First-principles data

1. the gas-phase reaction TiCl2(OH)2 → TiCl(OH)2 + Cl: PBE0-D3(BJ) Ti-Cl distance to the leaving ligand in the reactant 2.200 Å, total Wiberg-Mayer bond order to the leaving ligand 0.96, relaxed force constant of the bond that breaks 239 N/m, Bader charge on the leaving ligand in the reactant -0.59 e, electronic dissociation energy to unrelaxed fragments 440 kJ/mol
2. gas-phase reaction TiCl3(OiPr) → TiCl2(OiPr) + Cl: PBE0-D3(BJ) Ti-Cl distance to the leaving ligand in the reactant 2.192 Å, total Wiberg-Mayer bond order to the leaving ligand 0.98, relaxed force constant of the bond that breaks 246 N/m, Bader charge on the leaving ligand in the reactant -0.57 e, electronic dissociation energy to unrelaxed fragments 426 kJ/mol
3. gas-phase reaction TiCl3(NEt2) → TiCl2(NEt2) + Cl: PBE0-D3(BJ) Ti-Cl distance to the leaving ligand in the reactant 2.210 Å, total Wiberg-Mayer bond order to the leaving ligand 0.93, relaxed force constant of the bond that breaks 227 N/m, Bader charge on the leaving ligand in the reactant -0.60 e, electronic dissociation energy to unrelaxed fragments 440 kJ/mol
4. gas-phase reaction Ti(C5Me5)Cl3 → Ti(C5Me5)Cl2 + Cl: PBE0-D3(BJ) Ti-Cl distance to the leaving ligand in the reactant 2.226 Å, total Wiberg-Mayer bond order to the leaving ligand 0.92, relaxed force constant of the bond that breaks 206 N/m, Bader charge on the leaving ligand in the reactant -0.59 e, electronic dissociation energy to unrelaxed fragments 414 kJ/mol
5. gas-phase reaction TiCl3(OEt) → TiCl2(OEt) + Cl: PBE0-D3(BJ) Ti-Cl distance to the leaving ligand in the reactant 2.190 Å, total Wiberg-Mayer bond order to the leaving ligand 0.99, relaxed force constant of the bond that breaks 247 N/m, Bader charge on the leaving ligand in the reactant -0.57 e, electronic dissociation energy to unrelaxed fragments 426 kJ/mol